DFT results

We ran r2SCAN on tetragonal TmBi<sub>2</sub>O<sub>4</sub>Cl (P4/mmm) and found that its D(E) averaged from about 0.4 eV below to about 0.4 eV above E<sub>F</sub> is 0.347 states/eV per atom, its electron spin polarization in an energy window around E<sub>F</sub> is -99.97 % and its largest single-site spin moment (m<sub>max</sub>) is 1.864 μB.